Simulation summary

[r²SCAN+rVV10 with HSE06 band edges] trigonal Mg₃Sb₂ (0001) covered by tetragonal Ba₄As₂O (101): valence band offset Ev(Ba₄As₂O) − Ev(Mg₃Sb₂) = -0.0270 eV, conduction band offset Ec(Ba₄As₂O) − Ec(Mg₃Sb₂) = 0.588 eV